{"compound": "S-decorated O vacancy near the interface of amorphous SiO₂ on amorphous InGaZnO₄", "system": "a-InGaZnO₄ side of interface 2, d = 1.2 Å", "method": "HSE06", "remark": "one site in one model; shallow levels aren't counted", "stable charge state across the a-InGaZnO₄ band gap [e]": 0.00}